{"compound": "I4/mmm Ba4As2O(001) on Fm-3m RbI(100)", "method": "r2SCAN+rVV10 with HSE06 band edges", "hole barrier from the film into the substrate [eV]": 2.21, "electron barrier from the substrate into the film [eV]": -1.26}
{"compound": "indium disilicate (110) [C2/m] on top of molybdenum disulfide (0001) [P63/mmc]", "method": "r2SCAN+rVV10 with HSE06 band edges", "hole barrier from the film into the substrate [eV]": -2.80, "electron barrier from the substrate into the film [eV]": 0.529}
{"compound": "calcium fluoride (111) [Fm-3m] on top of zinc selenide (111)A [F-43m], coincidence cell 2", "method": "r2SCAN+rVV10 with HSE06 band edges", "hole barrier from the film into the substrate [eV]": -4.77, "electron barrier from the substrate into the film [eV]": 2.38}
{"compound": "aluminum nitride (10-10) [P63mc] on top of lanthanum oxide (0001) [P-3m1], coincidence cell 2", "method": "r2SCAN+rVV10 with HSE06 band edges", "hole barrier from the film into the substrate [eV]": 0.596, "electron barrier from the substrate into the film [eV]": 0.966}
{"compound": "AlInAs2(100) [P-4m2] [zincblende (110)] on top of Gd3NbO7(100) [Cmcm]", "method": "r2SCAN+rVV10 with HSE06 band edges", "remark": "4f levels left out", "hole barrier from the film into the substrate [eV]": 2.22, "electron barrier from the substrate into the film [eV]": -0.640}
{"compound": "zinc telluride (110) [F-43m] on top of CaPtO3(110) [Cmcm]", "method": "r2SCAN+rVV10 with HSE06 band edges", "hole barrier from the film into the substrate [eV]": 0.449, "electron barrier from the substrate into the film [eV]": -0.626}
{"compound": "calcium oxide (100) [Fm-3m] on top of aluminum fluoride (01-12) [R-3c]", "method": "r2SCAN+rVV10 with HSE06 band edges", "hole barrier from the film into the substrate [eV]": 8.18, "electron barrier from the substrate into the film [eV]": 2.75}
{"compound": "cesium hexachloroplumbate(IV) (111) [Fm-3m] on top of molybdenum ditelluride (0001) [P63/mmc]", "method": "r2SCAN+rVV10 with HSE06 band edges", "hole barrier from the film into the substrate [eV]": -1.98, "electron barrier from the substrate into the film [eV]": -0.767}
{"compound": "Pnma BaI2(100) on Cm AlGa3N4(010) [wurtzite (11-20)]", "method": "r2SCAN+rVV10 with HSE06 band edges", "hole barrier from the film into the substrate [eV]": 0.0607, "electron barrier from the substrate into the film [eV]": 0.225}
{"compound": "silicon disulfide (010) [Ibam] on top of indium phosphide (110) [F-43m]", "method": "r2SCAN+rVV10 with HSE06 band edges", "hole barrier from the film into the substrate [eV]": -1.47, "electron barrier from the substrate into the film [eV]": 1.02}
{"compound": "potassium selenide (110) [Fm-3m] on top of gallium arsenide (100) [F-43m], coincidence cell 2", "method": "r2SCAN+rVV10 with HSE06 band edges", "hole barrier from the film into the substrate [eV]": -1.03, "electron barrier from the substrate into the film [eV]": 0.624}
{"compound": "P-3m1 SrMg2Bi2(10-11) on Pmn21 Te2SO7(010)", "method": "r2SCAN+rVV10 with HSE06 band edges", "hole barrier from the film into the substrate [eV]": 4.98, "electron barrier from the substrate into the film [eV]": 0.718}
{"compound": "Pa-3 RuS2(100) on Pm-3m BaSnO3(100)", "method": "r2SCAN+rVV10 with HSE06 band edges", "hole barrier from the film into the substrate [eV]": 0.197, "electron barrier from the substrate into the film [eV]": -0.639}
{"compound": "C2/c CaAl4O7(110) on I4/mmm RbAgO(110)", "method": "r2SCAN+rVV10 with HSE06 band edges", "hole barrier from the film into the substrate [eV]": -0.295, "electron barrier from the substrate into the film [eV]": 2.70}
{"compound": "strontium zirconate (001) [Pnma] on top of indium phosphide (110) [F-43m]", "method": "r2SCAN+rVV10 with HSE06 band edges", "hole barrier from the film into the substrate [eV]": -3.14, "electron barrier from the substrate into the film [eV]": 0.778}
{"compound": "YNiSb(100) [F-43m] on top of barium stannate (100) [Pm-3m]", "method": "r2SCAN+rVV10 with HSE06 band edges", "hole barrier from the film into the substrate [eV]": 3.41, "electron barrier from the substrate into the film [eV]": 1.23}
{"compound": "AlInP2(100) [P-4m2] [zincblende (110)] on top of thorium dioxide (110) [Fm-3m]", "method": "r2SCAN+rVV10 with HSE06 band edges", "hole barrier from the film into the substrate [eV]": 3.22, "electron barrier from the substrate into the film [eV]": -0.623}
{"compound": "Pnma Na2S5(110) on Pm-3m SrTiO3(100)", "method": "r2SCAN+rVV10 with HSE06 band edges", "hole barrier from the film into the substrate [eV]": 1.42, "electron barrier from the substrate into the film [eV]": 0.866}
{"compound": "Fm-3m NdN(100) on I4mm BaSrTi2O6(110) [perovskite (100)]", "method": "r2SCAN+rVV10 with HSE06 band edges", "remark": "4f levels left out", "hole barrier from the film into the substrate [eV]": 2.35, "electron barrier from the substrate into the film [eV]": -0.462}
{"compound": "P63mc AlN(10-10) on Pnma GeSe(100)", "method": "r2SCAN+rVV10 with HSE06 band edges", "hole barrier from the film into the substrate [eV]": -1.53, "electron barrier from the substrate into the film [eV]": 2.79}
{"compound": "cadmium telluride (110) [F-43m] on top of lanthanum indate (100) [Pnma]", "method": "r2SCAN+rVV10 with HSE06 band edges", "hole barrier from the film into the substrate [eV]": 1.99, "electron barrier from the substrate into the film [eV]": -1.07}
{"compound": "lanthanum indate (110) [Pnma] on top of tantalum(V) nitride (110) [Cmcm]", "method": "r2SCAN+rVV10 with HSE06 band edges", "hole barrier from the film into the substrate [eV]": -1.38, "electron barrier from the substrate into the film [eV]": 0.736}
{"compound": "copper gallium telluride (110) [I-42d] on top of barium magnesium fluoride (010) [Cmc21]", "method": "r2SCAN+rVV10 with HSE06 band edges", "hole barrier from the film into the substrate [eV]": 5.90, "electron barrier from the substrate into the film [eV]": -2.36}
{"compound": "zirconia(001) [P42/nmc] on top of magnesium metavanadate (10-1) [C2/m]", "method": "r2SCAN+rVV10 with HSE06 band edges", "hole barrier from the film into the substrate [eV]": 0.0666, "electron barrier from the substrate into the film [eV]": 1.78}